Relaxed structures from a DFT study of these cases:
- an O vacancy with added NH near the interface of orthorhombic Hf0.5Zr0.5O2(100) on amorphous Al2O3
- an O vacancy near the interface of orthorhombic Hf0.5Zr0.5O2(100) on amorphous Al2O3

They can include metastable forms and reference structures, such as a clean host or a free molecule. Learned potentials proposed many of the starting structures, and made any amorphous part.

A periodic cell (Al54HHf25NO180Zr25, charge +1, net moment 1 μB), relaxed in HSE06:
286
Lattice="11.3069 0 0 0.0483 11.343 0 0 0 24.4208" pbc="T T T"
O 6.213 1.599 0.103
O 7.107 3.975 0.078
O 3.616 8.182 0.119
O 7.519 8.693 0.112
O 4.481 10.783 0.099
O 1.376 3.404 0.161
O 4.697 4.501 0.233
O 8.626 6.118 0.168
O 10.074 10.085 0.385
O 8.947 2.193 0.456
O 11.133 6.466 0.512
O 1.806 11.004 0.517
Zr 6.413 11.111 0.937
Zr 1.909 1.653 1.129
Zr 8.868 4.268 1.142
Zr 4.144 6.391 1.051
Zr 11.099 8.324 1.22
Hf 1.075 5.076 1.41
Hf 9.864 0.631 1.54
Hf 5.541 3.048 1.461
Hf 7.549 7.227 1.502
Hf 3.243 9.742 1.46
O 3.775 1.839 1.804
O 8.155 10.972 1.959
O 10.645 4.057 2.071
O 1.531 8.623 2.071
O 5.918 6.212 2.245
O 9.447 7.94 2.416
O 0.411 1.161 2.484
O 2.792 5.662 2.52
O 5.082 10.23 2.466
O 7.305 3.43 2.571
O 6.053 1.233 2.703
O 3.848 8.02 2.737
O 1.623 3.419 2.78
O 8.361 5.686 2.794
O 10.553 10.312 2.858
O 0.377 6.427 3.092
O 7.099 8.566 3.101
O 2.645 10.967 3.11
O 9.392 1.795 3.196
O 4.881 3.97 3.213
Zr 4.344 0.654 3.711
Zr 8.794 9.676 3.693
Zr 11.143 2.911 3.767
Zr 2.106 7.444 3.778
Zr 6.587 5.146 3.854
Hf 7.556 1.864 4.066
Hf 3.071 4.104 4.104
Hf 9.88 6.389 4.067
Hf 5.326 8.667 4.078
Hf 0.801 10.917 4.083
O 3.186 2.045 4.621
O 0.955 8.883 4.647
O 7.732 11.139 4.624
O 10.013 4.36 4.667
O 5.462 6.636 4.717
O 0.154 1.303 5.116
O 2.419 5.847 5.124
O 9.219 8.123 5.082
O 4.696 10.411 5.111
O 6.941 3.559 5.191
O 5.81 1.321 5.361
O 1.312 3.57 5.399
O 8.1 5.852 5.385
O 3.561 8.141 5.38
O 10.38 10.391 5.423
O 8.851 2.059 5.816
O 4.348 4.321 5.84
O 11.136 6.599 5.799
O 6.628 8.882 5.801
O 2.097 11.114 5.822
Zr 1.958 1.807 6.383
Zr 8.749 4.105 6.401
Zr 4.229 6.383 6.399
Zr 11.008 8.652 6.376
Zr 6.514 10.924 6.37
Hf 9.986 0.639 6.699
Hf 5.503 2.896 6.731
Hf 0.965 5.168 6.711
Hf 7.75 7.443 6.707
Hf 3.263 9.72 6.723
O 3.79 1.744 7.286
O 10.575 4.029 7.313
O 6.073 6.291 7.275
O 1.532 8.619 7.294
O 8.324 10.85 7.293
O 0.458 1.142 7.719
O 2.731 5.69 7.712
O 7.27 3.436 7.776
O 9.521 7.977 7.75
O 5.051 10.23 7.784
O 6.157 1.173 8.01
O 1.615 3.414 8.03
O 8.437 5.695 7.998
O 3.895 7.982 8.002
O 10.66 10.226 8.009
O 0.377 6.333 8.441
O 9.417 1.8 8.47
O 4.915 4.005 8.49
O 7.172 8.549 8.468
O 2.694 10.836 8.489
Zr 4.397 0.606 9.012
Zr 11.12 2.883 9.022
Zr 6.624 5.175 9.02
Zr 2.11 7.431 8.981
Zr 8.868 9.742 9.042
Hf 3.1 4.036 9.337
Hf 9.866 6.434 9.327
Hf 0.829 10.84 9.276
Hf 7.614 1.876 9.394
Hf 5.381 8.611 9.392
O 5.385 6.569 9.848
O 3.219 1.998 9.91
O 0.936 8.848 9.923
O 7.739 11.182 9.944
O 10.142 4.413 10.033
O 2.428 5.772 10.232
O 0.211 1.213 10.287
O 7.028 3.603 10.382
O 9.256 8.152 10.408
O 4.744 10.373 10.501
O 8.092 5.874 10.563
O 10.309 10.465 10.61
O 5.768 1.375 10.654
O 1.333 3.499 10.671
O 3.524 8.104 10.663
O 11.108 6.691 11.131
O 6.695 8.889 11.074
O 8.918 2.05 11.154
O 4.345 4.279 11.216
O 2.127 10.951 11.202
Zr 1.886 1.6 11.485
Zr 4.094 6.305 11.612
Zr 11.028 8.792 11.627
Zr 8.685 4.162 11.675
Hf 0.796 5.138 11.737
Zr 6.549 10.907 11.67
Hf 7.83 7.404 11.956
Hf 5.393 2.77 12.127
Hf 3.405 9.596 12.09
Hf 10.033 0.641 12.181
O 5.905 6.703 12.389
O 3.445 2.023 12.691
O 10.586 4.172 12.679
O 8.438 10.706 12.721
O 2.326 5.869 12.753
O 1.493 8.529 12.797
O 0.422 1.682 12.918
O 7.128 3.415 12.96
O 6.098 1.013 13.146
O 8.369 5.704 13.128
O 9.612 8.085 13.101
O 11.112 10.357 13.081
N 5.267 10.094 13.331
O 3.859 7.753 13.37
O 7.292 8.245 13.821
O 9.453 2.011 13.867
O 2.828 10.472 13.927
Al 10.999 3.006 13.993
Al 5.615 7.595 13.99
Al 2.122 7.135 14.057
Al 8.624 9.474 14.069
Al 2.961 2.787 14.208
Al 1.159 9.831 14.169
Al 7.891 2.654 14.344
O 1.452 3.681 14.306
O 4.431 3.699 14.278
O 0.309 6.385 14.511
H 2.718 0.597 14.564
Al 6.332 0.189 14.718
Al 10.107 7.284 14.7
Al 7.678 5.64 14.753
O 5.918 5.987 14.844
Al 4.2 9.922 15.053
O 2.567 1.364 15.187
Al 4.44 5.108 15.273
O 1.694 8.412 15.287
O 7.746 10.476 15.265
O 7.017 1.657 15.434
O 8.045 4.053 15.426
O 2.784 5.857 15.361
O 10.005 8.973 15.368
Al 0.943 4.989 15.475
O 5.156 8.43 15.532
O 10.74 3.932 15.623
O 0.692 10.854 15.606
O 8.864 6.556 15.735
O 5.073 11.283 15.854
Al 1.777 0.508 16.562
Al 10.935 9.875 16.577
O 3.092 10.118 16.576
Al 9.312 3.964 16.683
O 4.399 4.854 17.019
Al 6.06 8.115 17.046
Al 2.209 8.656 16.968
Al 8.152 10.278 16.965
Al 7.322 1.925 17.125
O 9.083 2.274 17.245
O 1.191 5.238 17.265
O 7.799 8.602 17.343
O 9.774 10.855 17.43
Al 2.927 5.7 17.544
O 6.599 6.437 17.454
Al 4.397 11.059 17.538
O 0.542 1.238 17.674
Al 8.515 6.861 17.693
O 7.273 0.266 17.776
O 6.456 3.195 17.797
O 3.109 7.424 17.79
O 0.692 9.152 17.799
O 2.912 0.809 17.885
Al 5.937 4.814 17.922
O 5.272 9.422 17.917
O 8.938 5.065 18.004
Al 10.158 1.164 18.141
O 10.307 7.141 18.265
Al 0.204 5.861 18.615
O 5.075 0.262 19.076
Al 1.673 1.124 19.172
O 3.113 5.383 19.35
Al 11.335 8.339 19.316
Al 6.919 0.104 19.506
O 1.21 7.014 19.487
Al 4.99 9.254 19.629
O 10.209 2.092 19.702
O 1.665 2.873 19.72
O 5.876 4.913 19.683
O 7.967 6.81 19.724
O 10.832 4.733 19.775
Al 3.053 7.275 19.808
O 4.99 7.502 19.87
O 3.212 9.222 19.86
Al 9.025 5.142 19.966
O 0.539 11.201 19.974
O 8.765 0.164 20.061
O 9.823 8.907 20.143
O 8.131 3.691 20.323
Al 3.049 3.897 20.261
Al 6.29 6.457 20.341
O 6.808 1.639 20.371
O 4.445 2.846 20.362
Al 0.064 3.194 20.393
O 6.434 9.999 20.368
O 2.756 0.568 20.523
Al 4.442 1.092 20.477
Al 6.286 3.376 20.532
Al 8.611 1.966 20.619
Al 10.256 10.596 20.669
Al 2.043 10.264 20.761
O 0.812 8.956 20.973
Al 8.894 7.705 21.148
O 9.31 6.004 21.569
O 3.025 7.19 21.813
O 2.495 4.304 21.943
O 4.998 0.294 21.981
O 0.206 2.757 22.102
O 6.396 6.257 22.081
O 7.738 8.71 22.053
Al 6.32 10.295 22.118
O 6.255 3.518 22.323
O 8.753 2.066 22.389
O 0.46 6.372 22.442
Al 0.261 8.131 22.415
O 2.772 10.11 22.428
O 10.304 10.567 22.419
O 5.289 8.897 22.565
Al 2.116 5.914 22.65
Al 3.585 8.568 22.814
Al 1.776 2.985 22.914
O 9.861 7.994 22.909
Al 3.633 0.148 23.119
Al 6.583 7.782 23.116
Al 10.056 6.013 23.293
O 2.723 1.612 23.394
Al 7.339 2.494 23.435
Al 10.185 2.48 23.409
Al 6.057 4.985 23.421
Al 8.84 9.584 23.415
O 7.426 10.874 23.398
O 10.034 4.234 23.777
O 0.81 8.947 23.84
Al 0.24 10.687 23.826
O 11.13 1.109 24.236
O 5.928 6.687 24.345
O 2.421 5.839 24.375

A periodic cell (Al54HHf25NO180Zr25), relaxed in HSE06:
286
Lattice="11.3069 0 0 0.0483 11.343 0 0 0 24.4208" pbc="T T T"
O 6.207 1.592 0.103
O 7.109 3.96 0.061
O 3.613 8.169 0.122
O 7.529 8.668 0.104
O 4.478 10.772 0.097
O 1.379 3.386 0.173
O 4.699 4.489 0.235
O 8.628 6.099 0.177
O 10.071 10.062 0.391
O 8.968 2.182 0.486
O 11.136 6.45 0.517
O 1.807 10.985 0.513
Zr 6.411 11.108 0.942
Zr 1.915 1.633 1.132
Zr 4.148 6.381 1.054
Zr 8.867 4.249 1.151
Zr 11.103 8.303 1.224
Hf 1.08 5.064 1.418
Hf 9.868 0.618 1.547
Hf 5.543 3.045 1.468
Hf 7.554 7.215 1.504
Hf 3.247 9.733 1.464
O 3.78 1.835 1.805
O 8.153 10.964 1.958
O 10.648 4.057 2.077
O 1.535 8.619 2.071
O 5.923 6.2 2.241
O 9.45 7.933 2.421
O 0.415 1.157 2.485
O 2.797 5.659 2.525
O 5.087 10.23 2.468
O 7.307 3.428 2.568
O 6.056 1.233 2.712
O 3.855 8.02 2.743
O 1.625 3.42 2.794
O 8.364 5.681 2.803
O 10.552 10.311 2.874
O 0.382 6.433 3.092
O 7.102 8.561 3.102
O 2.65 10.971 3.107
O 9.398 1.79 3.203
O 4.884 3.969 3.214
Zr 4.348 0.656 3.722
Zr 8.793 9.674 3.702
Zr 11.145 2.912 3.775
Zr 2.112 7.448 3.785
Zr 6.589 5.15 3.865
Hf 7.564 1.867 4.077
Hf 3.076 4.109 4.115
Hf 9.885 6.394 4.073
Hf 5.332 8.674 4.089
Hf 0.806 10.919 4.095
O 3.199 2.05 4.628
O 0.967 8.888 4.649
O 7.74 11.142 4.628
O 10.024 4.366 4.665
O 5.465 6.644 4.711
O 0.164 1.309 5.12
O 2.426 5.856 5.127
O 9.228 8.131 5.088
O 4.705 10.419 5.119
O 6.951 3.564 5.189
O 5.824 1.327 5.378
O 1.328 3.576 5.413
O 8.11 5.862 5.388
O 3.573 8.152 5.389
O 10.4 10.397 5.441
O 8.863 2.067 5.819
O 4.364 4.336 5.836
O 11.145 6.608 5.803
O 6.639 8.893 5.806
O 2.111 11.124 5.825
Zr 1.965 1.815 6.4
Zr 8.762 4.119 6.41
Zr 4.242 6.398 6.411
Zr 11.025 8.66 6.395
Zr 6.527 10.933 6.39
Hf 9.999 0.65 6.713
Hf 5.508 2.912 6.744
Hf 0.976 5.18 6.723
Hf 7.775 7.457 6.72
Hf 3.276 9.732 6.742
O 3.793 1.767 7.297
O 10.591 4.037 7.303
O 6.089 6.309 7.264
O 1.549 8.633 7.298
O 8.337 10.862 7.299
O 0.472 1.153 7.725
O 2.746 5.707 7.712
O 7.278 3.458 7.765
O 9.541 7.995 7.759
O 5.066 10.252 7.801
O 6.156 1.199 8.036
O 8.458 5.719 7.995
O 3.914 8.003 8.014
O 10.674 10.242 8.024
O 1.617 3.439 8.056
O 0.397 6.344 8.448
O 9.428 1.818 8.467
O 4.915 4.037 8.487
O 7.193 8.568 8.474
O 2.709 10.854 8.5
Zr 4.399 0.638 9.043
Zr 11.125 2.906 9.043
Zr 6.639 5.209 9.019
Zr 2.137 7.438 9.006
Zr 8.892 9.745 9.062
Hf 0.844 10.851 9.299
Hf 7.632 1.912 9.396
Hf 3.107 4.068 9.36
Hf 9.903 6.421 9.358
Hf 5.404 8.657 9.417
O 5.417 6.613 9.845
O 3.208 2.024 9.927
O 0.956 8.847 9.927
O 7.753 11.212 9.932
O 10.077 4.395 9.983
O 2.474 5.806 10.239
O 0.227 1.235 10.29
O 7.032 3.636 10.351
O 9.306 8.151 10.414
O 4.782 10.427 10.522
O 8.084 5.917 10.552
O 10.343 10.459 10.619
O 5.753 1.425 10.701
O 1.333 3.541 10.731
O 3.567 8.158 10.681
O 6.73 8.953 11.084
O 8.88 2.042 11.157
O 4.359 4.308 11.206
O 11.138 6.636 11.192
O 2.148 10.967 11.206
Zr 1.892 1.608 11.519
Zr 4.124 6.36 11.613
Zr 8.649 4.2 11.665
Zr 11.081 8.779 11.656
Zr 6.597 11.023 11.664
Hf 0.829 5.095 11.931
Hf 7.864 7.448 11.952
Hf 3.462 9.653 12.141
Hf 10.022 0.628 12.182
Hf 5.358 2.854 12.191
O 5.943 6.72 12.394
O 10.479 4.125 12.641
O 3.467 1.962 12.732
O 2.415 5.967 12.741
O 8.469 10.67 12.691
O 1.54 8.553 12.792
O 0.404 1.651 12.927
O 7.084 3.595 12.968
O 8.425 5.768 13.106
O 9.642 8.114 13.106
O 11.138 10.359 13.105
O 6.456 1.196 13.18
O 3.915 7.787 13.409
H 6.06 9.464 13.368
N 5.354 10.205 13.373
O 9.4 1.949 13.831
O 7.322 8.261 13.817
Al 10.943 2.972 13.935
O 1.391 3.872 13.894
O 2.878 10.435 13.938
Al 2.155 7.187 14.045
Al 5.659 7.525 14.028
O 4.408 3.74 14.143
Al 8.667 9.494 14.08
Al 7.768 2.528 14.227
Al 2.884 2.843 14.177
Al 1.21 9.893 14.2
O 0.309 6.354 14.424
Al 6.298 0.217 14.717
Al 7.728 5.548 14.707
Al 10.128 7.291 14.686
O 5.965 5.922 14.843
Al 4.239 9.928 15.061
Al 4.457 5.072 15.244
O 7.757 10.505 15.249
O 2.785 5.812 15.342
O 1.614 8.398 15.293
O 8.109 3.963 15.351
Al 0.968 4.954 15.383
O 10.03 8.984 15.381
O 6.948 1.682 15.494
O 2.303 2.039 15.523
O 5.262 8.419 15.525
O 10.814 3.838 15.571
O 0.759 10.922 15.649
O 8.891 6.515 15.701
O 5.052 11.317 15.875
Al 1.633 0.857 16.518
Al 9.351 3.886 16.627
O 3.245 9.897 16.566
Al 10.991 9.899 16.582
Al 8.174 10.264 16.946
O 4.417 4.826 16.988
Al 6.113 8.101 17.047
Al 2.209 8.606 16.965
Al 7.305 1.919 17.154
O 1.168 5.216 17.205
O 9.065 2.247 17.28
O 7.853 8.572 17.311
O 9.791 10.834 17.436
Al 2.913 5.634 17.509
O 6.628 6.409 17.456
Al 4.334 10.992 17.517
Al 8.549 6.814 17.631
O 7.291 0.243 17.777
O 0.441 1.332 17.762
O 3.089 7.351 17.791
O 0.702 9.119 17.808
O 2.771 0.62 17.864
O 6.455 3.177 17.877
Al 5.935 4.802 17.924
O 8.984 5.017 17.95
O 5.354 9.393 17.951
Al 10.08 1.128 18.226
O 10.307 7.109 18.25
Al 0.195 5.818 18.578
O 5.042 0.271 19.033
Al 1.618 1.056 19.178
O 3.09 5.319 19.322
Al 11.331 8.296 19.303
Al 6.877 0.081 19.479
O 1.195 6.962 19.482
Al 4.991 9.195 19.63
O 5.84 4.896 19.687
O 7.973 6.757 19.727
O 10.179 2.077 19.777
O 1.657 2.815 19.753
O 10.834 4.702 19.763
Al 3.041 7.22 19.772
Al 9.027 5.107 19.948
O 4.984 7.452 19.88
O 3.212 9.172 19.854
O 8.766 0.144 20.023
O 0.511 11.149 19.986
O 9.82 8.864 20.144
O 8.106 3.673 20.32
Al 3.034 3.852 20.258
Al 6.296 6.421 20.343
O 6.797 1.6 20.386
O 4.43 2.805 20.353
Al 0.06 3.171 20.407
O 6.399 9.999 20.381
O 2.733 0.517 20.52
Al 4.411 1.053 20.46
Al 6.262 3.344 20.495
Al 8.585 1.947 20.639
Al 10.232 10.555 20.665
Al 2.038 10.21 20.751
O 0.814 8.905 20.973
Al 8.893 7.66 21.143
O 9.319 5.963 21.568
O 3.028 7.153 21.815
O 2.495 4.275 21.947
O 4.971 0.283 21.982
O 7.741 8.682 22.041
O 0.193 2.748 22.123
O 6.405 6.239 22.085
Al 6.291 10.293 22.125
O 6.224 3.507 22.303
O 8.726 2.048 22.41
Al 0.26 8.094 22.416
O 2.767 10.073 22.425
O 10.276 10.535 22.418
O 0.462 6.337 22.454
O 5.286 8.877 22.569
Al 2.12 5.884 22.652
Al 3.583 8.534 22.81
Al 1.765 2.966 22.921
O 9.859 7.959 22.911
Al 3.609 0.121 23.117
Al 6.587 7.766 23.111
Al 10.054 5.987 23.293
O 2.709 1.589 23.397
Al 7.293 2.492 23.406
Al 10.17 2.461 23.422
Al 6.05 4.973 23.413
Al 8.835 9.557 23.408
O 7.409 10.851 23.4
O 10.029 4.215 23.786
O 0.8 8.926 23.837
Al 0.226 10.662 23.823
O 11.122 1.081 24.231
O 5.924 6.676 24.341
O 2.425 5.82 24.379

A periodic cell (Al54HHf25NO180Zr25, charge +5, net moment 1 μB), relaxed in HSE06:
286
Lattice="11.3069 0 0 0.0483 11.343 0 0 0 24.4208" pbc="T T T"
O 2.33 5.873 0.012
O 6.223 1.61 0.108
O 7.116 4.009 0.083
O 3.632 8.166 0.111
O 7.554 8.657 0.084
O 4.478 10.782 0.097
O 1.39 3.383 0.193
O 4.675 4.512 0.217
O 8.778 6.137 0.231
O 10.05 10.128 0.354
O 8.934 2.183 0.451
O 11.046 6.477 0.459
O 1.773 10.973 0.525
Zr 6.41 11.114 0.921
Zr 1.907 1.61 1.131
Zr 4.15 6.386 1.054
Zr 8.869 4.229 1.157
Zr 11.06 8.517 1.289
Hf 3.245 9.728 1.444
Hf 9.849 0.647 1.516
Hf 5.524 3.044 1.452
Hf 1.099 5.016 1.469
Hf 7.534 7.231 1.505
O 3.772 1.837 1.813
O 8.16 10.957 1.961
O 10.641 4.055 2.084
O 1.527 8.619 2.073
O 5.895 6.226 2.255
O 9.447 7.916 2.411
O 0.384 1.146 2.489
O 2.81 5.634 2.537
O 5.075 10.218 2.461
O 7.293 3.419 2.57
O 6.045 1.225 2.7
O 3.831 8.006 2.722
O 1.612 3.404 2.797
O 8.341 5.674 2.785
O 10.59 10.226 2.792
O 0.372 6.394 3.072
O 7.098 8.56 3.078
O 2.633 10.978 3.087
O 9.376 1.782 3.194
O 4.88 3.956 3.216
Zr 4.331 0.651 3.69
Zr 8.778 9.68 3.671
Zr 11.122 2.895 3.776
Zr 6.572 5.134 3.843
Zr 2.093 7.427 3.763
Hf 9.868 6.373 4.044
Hf 5.308 8.663 4.048
Hf 7.535 1.859 4.057
Hf 3.073 4.088 4.108
Hf 0.799 10.917 4.061
O 3.178 2.034 4.635
O 0.946 8.88 4.633
O 7.714 11.131 4.612
O 10.003 4.354 4.674
O 5.455 6.633 4.72
O 0.141 1.293 5.118
O 2.404 5.835 5.122
O 9.201 8.112 5.06
O 4.67 10.402 5.095
O 6.918 3.551 5.201
O 5.803 1.308 5.383
O 1.29 3.561 5.4
O 8.084 5.838 5.372
O 3.537 8.135 5.355
O 10.344 10.397 5.373
O 8.842 2.067 5.807
O 4.333 4.313 5.845
O 11.125 6.605 5.782
O 6.616 8.885 5.759
O 2.068 11.11 5.809
Zr 10.987 8.655 6.323
Zr 6.498 10.9 6.337
Zr 1.939 1.802 6.368
Zr 8.723 4.098 6.383
Zr 4.208 6.378 6.364
Hf 9.967 0.642 6.671
Hf 5.479 2.886 6.73
Hf 0.94 5.166 6.678
Hf 7.734 7.44 6.655
Hf 3.238 9.717 6.676
O 3.763 1.74 7.298
O 10.547 4.054 7.324
O 6.047 6.319 7.276
O 1.5 8.633 7.284
O 8.303 10.87 7.273
O 0.427 1.142 7.728
O 2.699 5.688 7.703
O 9.5 7.978 7.722
O 7.245 3.438 7.795
O 5.017 10.23 7.758
O 1.589 3.404 8.018
O 8.405 5.703 7.993
O 3.866 7.975 7.963
O 10.637 10.224 7.981
O 6.111 1.19 8.095
O 0.355 6.338 8.444
O 7.151 8.59 8.387
O 9.385 1.825 8.463
O 4.891 4.047 8.474
O 2.668 10.843 8.49
Zr 2.074 7.448 8.932
Zr 4.344 0.593 8.999
Zr 11.078 2.904 8.992
Zr 6.576 5.202 8.98
Zr 8.85 9.726 8.962
Hf 0.788 10.861 9.249
Hf 3.057 4.093 9.273
Hf 9.843 6.443 9.282
Hf 5.347 8.63 9.293
Hf 7.585 1.924 9.392
O 3.316 2.063 9.944
O 5.375 6.617 9.86
O 0.901 8.853 9.935
O 7.805 11.222 9.917
O 10.131 4.45 10.057
O 2.406 5.811 10.213
O 0.202 1.244 10.297
O 6.959 3.646 10.416
O 9.245 8.168 10.382
O 4.751 10.367 10.489
O 1.338 3.524 10.647
O 8.074 5.905 10.554
O 3.467 8.15 10.62
O 10.345 10.478 10.625
O 5.878 1.336 10.901
O 6.763 8.887 10.908
O 8.96 2.145 11.11
O 4.334 4.377 11.18
O 11.028 6.721 11.178
O 2.087 10.988 11.188
Zr 1.927 1.661 11.448
Zr 4.04 6.387 11.573
Zr 10.997 8.777 11.58
Zr 6.702 10.791 11.553
Zr 8.677 4.176 11.666
Hf 0.754 5.152 11.711
Hf 7.783 7.38 11.872
Hf 3.327 9.636 12.019
Hf 10.099 0.772 12.053
Hf 5.329 2.931 12.051
O 5.903 6.788 12.419
O 3.509 2.009 12.677
O 10.565 4.186 12.689
O 2.272 5.932 12.698
O 8.495 10.92 12.673
O 1.415 8.613 12.797
O 0.49 1.695 12.895
O 7.119 3.206 12.957
O 8.255 5.72 13.123
O 9.31 8.192 13.205
O 10.918 10.345 13.247
O 3.789 7.8 13.314
N 5.281 9.995 13.376
O 5.861 11.317 13.434
O 6.391 9.1 13.499
O 9.54 1.999 13.851
O 2.866 10.469 13.916
Al 11.053 3.019 13.997
Al 5.44 7.565 14.014
Al 9.277 9.889 14.008
Al 2.086 7.138 14.057
Al 2.995 2.794 14.189
O 4.46 3.734 14.194
Al 1.168 9.835 14.229
Al 7.999 2.632 14.348
O 1.486 3.695 14.272
O 0.28 6.423 14.513
H 2.767 0.611 14.576
Al 10.067 7.317 14.743
Al 7.66 5.59 14.794
O 5.909 5.997 14.827
Al 6.578 0.005 15.06
O 2.644 1.382 15.197
Al 4.13 9.877 15.151
Al 4.419 5.099 15.27
O 2.783 5.857 15.272
O 1.803 8.428 15.296
O 8.09 10.397 15.288
O 7.078 1.609 15.373
O 8.114 4.021 15.418
O 10.274 8.967 15.388
Al 0.979 5.011 15.466
O 10.787 3.93 15.621
O 5.081 8.358 15.585
O 0.757 10.898 15.636
O 8.776 6.623 15.702
O 5.172 11.124 15.941
Al 1.8 0.59 16.592
O 3.103 10.109 16.636
Al 9.377 3.908 16.707
Al 11.09 9.876 16.664
O 4.372 4.803 17.003
Al 2.287 8.6 17.011
Al 8.303 10.17 17.05
Al 7.379 1.892 17.112
Al 6.015 8.062 17.113
O 9.13 2.216 17.254
O 1.231 5.232 17.259
O 6.583 6.38 17.447
O 7.776 8.55 17.376
O 9.883 10.781 17.515
Al 2.949 5.642 17.649
Al 4.404 11.021 17.606
O 7.322 0.195 17.694
O 0.559 1.255 17.711
O 6.475 3.167 17.692
Al 8.505 6.834 17.732
O 3.179 7.363 17.817
O 2.945 0.822 17.903
Al 5.924 4.76 17.911
O 0.802 9.112 17.857
O 8.979 5.045 17.979
O 5.255 9.379 17.984
Al 10.183 1.115 18.239
O 10.327 7.136 18.243
Al 0.215 5.849 18.6
O 5.141 0.33 19.039
Al 1.702 1.123 19.201
Al 0.058 8.306 19.335
O 3.149 5.349 19.416
Al 6.94 0.1 19.459
O 1.235 6.974 19.495
O 10.248 2.111 19.742
O 5.898 4.854 19.666
O 7.982 6.778 19.695
Al 5.022 9.177 19.696
O 1.704 2.862 19.763
O 10.853 4.731 19.771
Al 3.071 7.236 19.864
O 5.013 7.437 19.9
O 3.245 9.176 19.917
O 8.828 0.178 19.951
Al 9.049 5.114 19.951
O 0.564 11.188 19.974
O 9.834 8.895 20.116
O 8.144 3.68 20.317
Al 3.084 3.867 20.326
Al 6.316 6.391 20.337
O 6.857 1.618 20.36
O 4.478 2.822 20.401
Al 0.104 3.208 20.414
O 6.449 10.014 20.352
O 2.795 0.529 20.522
Al 4.474 1.072 20.471
Al 8.642 1.966 20.617
Al 6.309 3.343 20.555
Al 10.28 10.578 20.643
Al 2.058 10.24 20.766
O 0.821 8.932 20.98
Al 8.901 7.704 21.13
O 9.303 5.986 21.544
O 3.024 7.162 21.843
O 5.014 0.28 21.979
O 2.522 4.295 21.999
O 7.724 8.709 22.02
O 0.228 2.77 22.121
O 6.411 6.232 22.081
Al 6.331 10.291 22.106
O 6.274 3.5 22.336
O 8.764 2.045 22.388
Al 0.25 8.126 22.423
O 10.304 10.566 22.393
O 0.453 6.36 22.474
O 5.288 8.888 22.538
O 2.751 10.098 22.452
Al 2.111 5.898 22.684
O 9.842 7.99 22.848
Al 3.588 8.561 22.807
Al 1.79 2.97 22.944
Al 3.643 0.139 23.101
Al 6.583 7.773 23.093
Al 10.05 5.974 23.219
O 2.72 1.585 23.417
Al 7.361 2.497 23.441
Al 10.198 2.474 23.386
Al 6.048 4.971 23.409
Al 8.831 9.572 23.378
O 7.421 10.859 23.403
O 10.018 4.217 23.77
Al 0.238 10.704 23.786
O 0.758 8.929 23.871
O 11.133 1.116 24.23
O 5.978 6.671 24.353
